DFT results

Crystal  Space group  System  Method  Remark  Electron band mass [m_e]
AgAlGeS4  C2, No. 5  -  DFT-PBEsol  -  0.81
PbGe3O8  C2/m, No. 12  +1.6% uniaxial strain along [010]  DFT (r2SCAN)  -  0.18
C3H6N8O6  P-1, No. 2  at 1 GPa  rVV10  doubtful  8.91
ordered MgSi0.5Ge0.5O3  P1, No. 1  -1.5% uniaxial strain along [001]  DFT-PBEsol  doubtful: it relaxed to a cell whose proportions differ from the given one's by over 8%  0.38
CS2  P42/mnm, No. 136  -  HSE06+D3  -  1.54
CaSn2S3  I4/mmm, No. 139  -  TASK  -  0.24
B7N2P2As3  Cm, No. 8  -  r²SCAN+rVV10  -  0.50
Ga5Al3PSb7  Pmm2  -  DFT (LDA)  -  0.13
NaBaCdSb  F-43m  -  DFT-PBEsol  -  0.16
Cs2LiInCl6  Fm-3m  -  DFT (r2SCAN)  -  0.55
Rb3TaSe4  I-43m  -  SCAN  -  0.90
LiAl2TaO6  R-3, No. 148  -  BEEF-vdW  -  1.75